Simulation summary

PbSiS4 in I-4, No. 82 by DFT (PBEsol) -> cell volume per atom 25.5 Å³/atom
intermetallic TaAu4 in I4/m, No. 87 by HISS -> electronic density of states near the Fermi level (within about 0.2 eV) 0.472 states/eV per atom
CsPN2 in Fd-3m, No. 227 by hybrid DFT (HSE06) (remark: without LO-TO splitting) -> top zone-centre optical mode 1206 cm⁻¹
Sr3Al2S6 in I4/mmm by DFT (PBEsol) -> cell volume per atom 22.7 Å³/atom
Hf5BN4 in I4/m, No. 87, 1.5 GPa by hybrid DFT (HSE06) -> cell volume per atom 12.0 Å³/atom
intermetallic ZrAuAl in F-43m, No. 216 by DFT (PBEsol) -> lowest zone-center optical phonon frequency (negative if imaginary) 194.7 cm⁻¹
zinc-blende AlP in F-43m, +1% biaxial strain in the (110) plane, other dimensions held by r2SCANh -> computed VBM–CBM gap 2.38 eV [lab value: unstrained AlP (F-43m): band gap 2.45 eV (300 K, indirect)]
TiZrGe (titanium zirconium germanide) in Ima2, No. 46, at the lattice parameters of TiNbGe by DFT (r2SCAN) -> electron-phonon coupling constant λ 0.229, electronic mean free path at T = 300 K 9.120 nm
orthorhombic SnSe in Pnma, No. 62, +6.75% [010]/[100] shear strain by r2SCAN+rVV10 -> computed minimum vertical band gap 1.165 eV [lab value: unstrained SnSe (Pnma): smallest direct gap 1.3 eV (bulk)]
K2GeH6 in P-3m1, No. 164, at the lattice parameters of K2SiH6 by DFT (r2SCAN) -> mean nearest-neighbor separation 1.904 Å, mean bond length between the Ge site and its 6 nearest neighbours 1.681 Å
Rh5Au in P4/mmm by hybrid DFT (HSE06) -> cell volume per atom 14.2 Å³/atom
LaAs2 in P21/m by DFT (LDA) -> computed VBM–CBM gap 0.00 eV
MnHfSb2 (manganese hafnium antimonide) in P-3m1, No. 164 by LAK -> magnetic moment per atom 1.07 μB per atom
HgP2 (mercury phosphide) in Pna2_1, No. 33 by PET-OMat-S (machine-learned potential) -> lowest zone-center optical phonon frequency (negative if imaginary) 35.54 cm⁻¹
SrAl2S4 (strontium aluminum sulfide) in I422, No. 97, biaxially strained by -0.8% in the (110) plane by r2SCAN+D3(BJ) -> ε(0) 8.4
intermetallic RhIn6 in P4/mmm, No. 123 by SevenNet-0 (machine-learned potential) (remark: doubtful: it relaxed to a cell whose proportions differ from the given one's by over 8%; without LO-TO splitting) -> top zone-centre optical mode 157 cm⁻¹